Calculated properties

| crystal | symmetry | theory | remark | result |
|---|---|---|---|---|
| cubic Co4Ni8Zn3Ga | Pm-3m | DFT (r2SCAN) | - | largest atomic magnetic moment 2.04 μ_B; saturation magnetization 0.69 T; abs((N_↑ − N_↓)/(N_↑ + N_↓)) at E_F 21 %; min(E_non-FM) − E_FM 8 meV per magnetic atom |
| tetragonal Au2CmBr5 | I4/m | r2SCAN+rVV10 | - | largest atomic magnetic moment 6.74 μ_B; saturation magnetization 0.00 T; min(E_non-FM) − E_FM -1 meV per magnetic atom |
| orthorhombic FeO(O2) | Imma | hybrid DFT (HSE06) | the magnetic order is undecided | largest atomic magnetic moment 3.12 μ_B; saturation magnetization 0.00 T; min(E_non-FM) − E_FM -25 meV per magnetic atom |
| tetragonal Zr5Co2Pd13 | P4/m | DFT (r2SCAN) | - | largest atomic magnetic moment 1.14 μ_B; saturation magnetization 0.04 T; abs((N_↑ − N_↓)/(N_↑ + N_↓)) at E_F 70 %; min(E_non-FM) − E_FM 6 meV per magnetic atom |
| monoclinic Nb7Mn4Pd2 | C2/m | DFT (r2SCAN) | - | largest atomic magnetic moment 3.25 μ_B; saturation magnetization 0.00 T; abs((N_↑ − N_↓)/(N_↑ + N_↓)) at E_F 0.00 %; min(E_non-FM) − E_FM -86 meV per magnetic atom |
| tetragonal Zr2CrAg | P4/nmm | DFT (r2SCAN) | - | largest atomic magnetic moment 2.63 μ_B; saturation magnetization 0.00 T; abs((N_↑ − N_↓)/(N_↑ + N_↓)) at E_F 0.00 %; min(E_non-FM) − E_FM -339 meV per magnetic atom |
| ZrVZn | P4mm | DFT (r2SCAN) | - | largest atomic magnetic moment 1.56 μ_B; saturation magnetization 0.00 T; abs((N_↑ − N_↓)/(N_↑ + N_↓)) at E_F 0.00 % |
| Mg2Cr3VS8 | R-3m | DFT (r2SCAN) | the magnetic order is undecided | largest atomic magnetic moment 2.81 μ_B; saturation magnetization 0.48 T |
| tetragonal TiTaFe4SnGe | P4/mmm | DFT (r2SCAN) | - | largest atomic magnetic moment 1.85 μ_B; saturation magnetization 0.00 T; abs((N_↑ − N_↓)/(N_↑ + N_↓)) at E_F 0.00 %; min(E_non-FM) − E_FM -110 meV per magnetic atom |
| triclinic CuInO(AsO4) | P-1 | r2SCAN+rVV10 | - | largest atomic magnetic moment 0.69 μ_B; saturation magnetization 0.00 T; min(E_non-FM) − E_FM -2 meV per magnetic atom |
| cubic Ta3Cr | Pm-3n | DFT (r2SCAN) | - | largest atomic magnetic moment 2.50 μ_B; saturation magnetization 0.00 T; abs((N_↑ − N_↓)/(N_↑ + N_↓)) at E_F 0.00 %; min(E_non-FM) − E_FM -13 meV per magnetic atom |
| monoclinic MoMnC | P2/m | DFT (r2SCAN) | - | largest atomic magnetic moment 2.84 μ_B; saturation magnetization 0.00 T; abs((N_↑ − N_↓)/(N_↑ + N_↓)) at E_F 0.00 %; min(E_non-FM) − E_FM -87 meV per magnetic atom |
| trigonal NiNb6S8 | P-3 | r2SCAN+rVV10 | the magnetic order is undecided | largest atomic magnetic moment 1.30 μ_B; saturation magnetization 0.00 T; abs((N_↑ − N_↓)/(N_↑ + N_↓)) at E_F 0.00 %; min(E_non-FM) − E_FM -1 meV per magnetic atom |
| tetragonal Mn11Pb2As6 | P4mm | DFT (r2SCAN) | the magnetic order is undecided | largest atomic magnetic moment 4.02 μ_B; saturation magnetization 0.13 T; abs((N_↑ − N_↓)/(N_↑ + N_↓)) at E_F 18 %; min(E_non-FM) − E_FM -146 meV per magnetic atom |
| LiCo3C | Pm-3m | DFT (PBEsol) | - | largest atomic magnetic moment 0.67 μ_B; saturation magnetization 0.46 T; abs((N_↑ − N_↓)/(N_↑ + N_↓)) at E_F 86 %; min(E_non-FM) − E_FM 27 meV per magnetic atom |
| triclinic La4MgTi3O12 | P-1 | r2SCAN+U | the magnetic order is undecided | largest atomic magnetic moment 0.65 μ_B; saturation magnetization 0.09 T; min(E_non-FM) − E_FM 1 meV per magnetic atom |